Within r2SCAN + harmonic transition-state theory, a normal Si-O bond close to the Si(001)/SiO<sub>2</sub> interface (0.7 Å into the amorphous SiO2 from interface 1, total charge 0, reaction: among the atoms of Si-O + HF, a step that breaks F-H and forms Si-F and O-H) (remark: one path at one site in one model; a more direct path may be much lower; only H's modes are counted; no tunnelling; not checked against measurements) is found to have a kinetic isotope effect on the reverse rate, hydrogen over deuterium (at 125 °C) of 3.7 and a kinetic isotope effect on the reverse rate, hydrogen over deuterium (at 400 °C) of 2.4.